First-principles data

* orthorhombic TiSi2 (Cmcm), Re dissolved, chemical potentials bounded by the elemental phases or spontaneous vacancy formation, competing compounds not considered: optB86b-vdW on r²SCAN geometries (remark: the same calculation in r2SCAN missed its lab check; this route is in doubt) equilibrium Ea for Ti-vacancy-assisted diffusion from the ground-state site, Ti-rich 9.01 eV, equilibrium Ea for Ti-vacancy-assisted diffusion from the ground-state site, Si-rich 5.43 eV
* cubic TiN (Fm-3m), Be dissolved, chemical potentials bounded by the elemental phases or spontaneous vacancy formation, competing compounds not considered: PBEsol on r²SCAN geometries (remark: the same calculation in r2SCAN missed its lab check) equilibrium Ea for Ti-vacancy-assisted diffusion from the ground-state site, Ti-rich 5.60 eV, equilibrium Ea for N-vacancy-assisted diffusion from the ground-state site, Ti-rich 2.82 eV, equilibrium Ea for Ti-vacancy-assisted diffusion from the ground-state site, N-rich 3.07 eV, equilibrium Ea for N-vacancy-assisted diffusion from the ground-state site, N-rich 10.44 eV